1. Sr2AgSc2Ge2VO12 in I41/acd: r2SCAN magnetic moment per atom 0.0 Bohr magnetons per atom
2. orthorhombic MnPd₂ in No. 71: r2SCAN magnetic moment per atom 0.0 Bohr magnetons per atom